Computed values

* ZnPt5Rh4 [P4/mmm, no. 123], (110) surface, 3.9 Å film: DFT-HSE06 computed electronic band gap 0.00 eV
* Sr9CaSi6 [C2/m], Ba substituting for Sr (4-fold site), 1 in 18: PET-OMAD-S (machine-learned potential) ΔE_sub 0.37 eV
* Cu4Pd5V [P4/mmm, no. 123], (110) surface, 8.5 Å film: DFT-HSE06 (remark: doubtful: it includes the strain energy of another functional's geometry) surface energy γ 1.34 J m-2
* ordered Hg0.25Zn0.75S0.75Te0.25 [P3m1, no. 156], (11-20) surface, 10.0 Å film: DFT (LDA) (remark: doubtful: it includes the strain energy of another functional's geometry) surface energy γ 0.30 J m-2
* AuNiPd2 [P4/mmm, no. 123]: DFT-PBEsol (remark: doubtful: the average over energy may be far from the value at the Fermi level itself, and can even change the other way) spin polarization near the Fermi level -49.09 %
* ordered CuIn0.5Al0.5O2 [Pmma, no. 51], neutral Cu-on-In antisite, 32-atom cell: r2SCAN+D4 M_tot per cell 2 Bohr magnetons, highest spin moment of any atom 0.776 Bohr magnetons
* Sb2Te3 [Fdd2, no. 43], Cd replacing Sb, 1 in 12: r2SCAN+SOC (remark: doubtful: it includes the strain energy of another functional's geometry) ΔE_sub -0.55 eV
* PtIr [R-3m, no. 166], (10-11) surface, 7.1 Å film: DFT-PBEsol N(E) within ~0.2 eV of EF 1.468 states/eV per atom
* PdRuLaSi2 [I-4m2, no. 119], (100) surface, 8.2 Å film: PET-MAD-S 1.6 (machine-learned potential) surface energy γ 1.59 J m-2
* β1-AlCu3, Mo replacing Al, 1 in 8: DFT-r2SCAN N(E) within ~0.4 eV of EF 0.336 states/eV per atom, spin polarization near the Fermi level -8.05 %, M_tot per cell 2.627 Bohr magnetons, highest spin moment of any atom 1.585 Bohr magnetons
* Mg4Al7Ge [C2], far pair: DFT-r2SCAN (remark: doubtful) pair interaction energy (negative = attractive) -0.154 eV
* InCu8 [I4/mmm, no. 139], (100) surface, 7.8 Å film: DFT (LDA) (remark: doubtful) N(E) within ~0.2 eV of EF 0.278 states/eV per atom
* Ir7Si [Fm-3m, no. 225], neutral B interstitial, 32-atom cell: DFT-PBEsol N(E) within ~0.4 eV of EF 0.718 states/eV per atom
* AgPd2Sc [P4/mmm, no. 123], neutral Sc vacancy defect, 32-atom cell, from the pure elements: r2SCAN+D3(BJ) formation energy E_f 2.70 eV
* MgPb3S3Se [P1], neutral Mg vacancy, 32-atom cell, from the pure elements: DFT-r2SCAN formation energy E_f 4.13 eV
* ThNa2F6 [P321, no. 150], neutral F vacancy defect (12-fold site), 27-atom cell: DFT-HSE06 computed largest energy gap near the Fermi level 6.307 eV, computed HOMO-LUMO energy gap ΔEHL 1.843 eV, M_tot per cell 1 Bohr magnetons, highest spin moment of any atom 0.094 Bohr magnetons
* Fr2MoOCl5 [I4mm], (100) surface, 7.3 Å film: DFT-HSE06 mean NN distance 2.493 angstrom, z_max − z_min of the slab's atomic positions 6.779 angstrom, minimum interatomic distance 1.661 angstrom
* Al3PdZr2 [P63/mmc, no. 194], (10-10) surface, 13.9 Å film: DFT-r2SCAN work function 3.74 eV
* Mo2NbTi [Fm-3m, no. 225], (110) surface, 4.5 Å film: DFT-PBEsol work function 4.55 eV
* Sn2Ge3Si7 [Cm, no. 8], As replacing Ge (next to 2 Ge and 2 Si), 1 in 9: DFT-r2SCAN a-axis length 13.27 angstrom, lattice parameter b 4.029 angstrom, c 11.40 angstrom, mean dopant–neighbour distance over the 4 closest atoms 2.481 angstrom, ΔV_atom/V_atom 0.143 %
* Sc3As2S [P-3m1, no. 164]: DFT-r2SCAN N(E) within ~0.2 eV of EF 0.299 states/eV per atom
* YMg2Sr [P4/mmm, no. 123], (110) surface, 11.1 Å film: DFT-r2SCAN surface energy γ 0.72 J m-2
* In3ZnBa [I4mm, no. 107], (100) surface, 4.7 Å film: PBEsol+D3(BJ) work function 3.61 eV
* AlRh2Mg [Fm-3m, no. 225], neutral C interstitial, 32-atom cell: DFT-HSE06 N(E) within ~0.4 eV of EF 0.206 states/eV per atom